DFT results

Crystal & Symmetry & Case & Functional & Result \\
\hline
WAlO$_{4}$ & Cmmm & uniaxial strain ε = +1.5% along [010] & GGA-PBEsol & electronic DOS in a window of about ±0.2 eV centered on the Fermi energy 0.224 states/eV per atom; energy difference ΔE with respect to the unstrained lattice 2.511 meV/atom; uniaxial stress (tension positive) 5.286 GPa \\
A15 V$_{3}$Pt & - & at 4.5 GPa & GGA-PBEsol & electronic DOS in a window of about ±0.2 eV centered on the Fermi energy 1.393 states/eV per atom \\
Nb$_{4}$Sn$_{3}$ & I4/mmm & - & r²SCAN & electronic DOS in a window of about ±0.2 eV centered on the Fermi energy 0.619 states/eV per atom \\
NiCuAl$_{2}$ & P4/mmm & (001) biaxial strain, ε$_{∥}$ = +2%, ε$_{⊥}$ = 0 & r²SCAN & electronic DOS in a window of about ±0.2 eV centered on the Fermi energy 0.235 states/eV per atom; avg. Fermi velocity v$_{F}$ 9.299 10⁵ m/s; energy difference ΔE with respect to the unstrained lattice 9.751 meV/atom; average in-plane normal stress (+ tensile, − compressive) 6.187 GPa \\
V$_{5}$Mo$_{3}$ & P4/mmm & - & optB86b-vdW & electronic DOS in a window of about ±0.2 eV centered on the Fermi energy 1.043 states/eV per atom \\
TiGe$_{3}$ & Cmcm & - & HSE06 & electronic DOS in a window of about ±0.2 eV centered on the Fermi energy 0.250 states/eV per atom \\
Nb$_{2}$RuCo$_{3}$ & R$\bar{3}$m & - & LDA (VWN) & electronic DOS in a window of about ±0.2 eV centered on the Fermi energy 1.514 states/eV per atom \\
Sr2In6Ge & P-3m1 & - & WC & electronic DOS in a window of about ±0.2 eV centered on the Fermi energy 0.495 states/eV per atom \\